r²SCAN gives interstitial Zn in K2Zn3Sn2Sb6 [I-43m] (remark: in a cell of 26 atoms, may include the filling of a band) a binding energy of one added Zn atom of -0.50 eV and a voltage for one added Zn atom of -0.25 V.